Calculated properties

We ran GGA-PBEsol on the (001) surface of RhCo (C2/m) (3.9 Å film) and found that its average nearest-neighbor distance is 2.453 angstrom, its film thickness (nucleus to nucleus) is 2.261 angstrom and its minimum nearest-neighbour distance is 2.406 angstrom.

When the (11-20) face of hexagonal SrCuSb (strontium copper antimonide) (P63/mmc, #194) (4.5 Å slab) is calculated with GGA-PBEsol, the average nearest-neighbor distance is 2.668 angstrom, the film thickness (nucleus to nucleus) is 2.519 angstrom and the minimum nearest-neighbour distance is 2.493 angstrom.